First-principles data

compound	system	theory	remark	adsorption energy (negative if bound) [eV]
B(NMe2)3 adsorbed on α-cristobalite SiO2(101) with 4.9 single silanols per nm²	coverage 0.61 per nm², intact	rev-vdW-DF2//r2SCAN+rVV10	the same calculation in r2SCAN+rVV10 missed its lab check	-0.70